Simulation summary

Within r²SCAN, NiIrZn2 (space group P4/mmm, No. 123) is found to have a principal EFG component Vzz at the Ni site of -0.67 ×10²¹ V/m², an EFG asymmetry (Ni) of 0.00, a modulus of the nickel nuclear quadrupole coupling e²Qq/h of 2.63 MHz, a position of the highest-frequency peak in the nickel NQR spectrum of 1.31 MHz, a principal EFG component Vzz at the Zn site of 4.56 ×10²¹ V/m² and an EFG asymmetry (Zn) of 0.64.
Sr3CrN4 (space group Pnma) was studied in r²SCAN, where its principal EFG component Vzz at the Cr site equals 1.91 ×10²¹ V/m², its EFG asymmetry (Cr) equals 0.25, its modulus of the chromium nuclear quadrupole coupling e²Qq/h equals 6.95 MHz and its position of the highest-frequency peak in the chromium NQR spectrum equals 3.51 MHz.